Ti2Pt (I4/mmm, no. 139) by GGA-PBEsol => bulk modulus 177 GPa
Ba2LaBiO6 (Fm-3m) by MACE-MPA-0 (machine-learned potential) => energy of formation -2.51 eV per atom
BeMg4SSe4 (R3m, no. 160) by HSE06 hybrid DFT => bulk modulus 55 GPa
LaYGeMoO8 (I-4, no. 82) by HSE06 hybrid DFT (remark: doubtful: the cell and its end members may not have kept one structure) => energy of mixing from La2GeMoO8 and Y2GeMoO8 in the I-4 structure 13.72 meV/atom
Li2MgCdBiSb (Pmm2), +3.6% shear strain between [001] and [100] by r²SCANh => theoretical smallest direct gap 1.157 eV
Ba4Mn4Sn3Ge (I4mm, no. 107) by HSE06 hybrid DFT (remark: not the ground state) => density of states within about 0.4 eV of the Fermi level 0.269 states/eV per atom, spin polarisation near the Fermi level -18.54 %, largest spin moment on one atom 4.623 μB
Y4Hf3ZrAs4 (C2/m) by GGA-PBEsol => energy of formation -1.02 eV per atom
K4Au4Se2TeS (Imm2, no. 44) by DFT-LDA (remark: doubtful: it relaxed to a cell whose proportions differ from the given one's by over 8%) => theoretical band gap 1.61 eV
NbRh (P4/mmm, no. 123) by PBEsol+DMFT => largest lasting moment of a d shell in the paramagnet 0.084 μB, largest instantaneous moment of a d shell 1.729 μB, mass enhancement of the quasiparticles 1.126
TiSiC2 (R3m), at 3 GPa by HSEsol => theoretical band gap 2.07 eV
Pt6AuBi (Fm-3m, no. 225) by HISS (remark: without LO-TO splitting) => top optical phonon 174 cm⁻¹
LaNbS4 (I41/a, no. 88) by B3LYP => theoretical band gap 2.54 eV